Calculated properties

B1 zirconium carbide
functional: DFT-r2SCAN
density of states within about 0.2 eV of the Fermi level: 0.133 states/eV per atom
Drude plasma energy (mean over directions): 3.222 eV
resistivity times mean free path, ρλ (mean over directions): 32.20 10⁻¹⁶ Ω m²

zinc blende Sn₀.₅Ge₀.₅, -3% biaxial strain in the (001) plane
functional: DFT (LDA)
density of states within about 0.2 eV of the Fermi level: 0.056 states/eV per atom

CsCl-type ruthenium aluminide
functional: revPBE
density of states within about 0.2 eV of the Fermi level: 0.820 states/eV per atom
mean Fermi velocity: 5.404 10⁵ m/s
Drude plasma energy (mean over directions): 7.593 eV
resistivity times mean free path, ρλ (mean over directions): 5.705 10⁻¹⁶ Ω m²

ZrMoC2 (P-6m2)
functional: DFT-PBEsol
density of states within about 0.2 eV of the Fermi level: 0.200 states/eV per atom
mean Fermi velocity: 4.361 10⁵ m/s
shear modulus (Hill average): 147.3 GPa
Young's modulus (Hill average): 378.6 GPa
elastic constant C11: 508.1 GPa
elastic constant C12: 191.8 GPa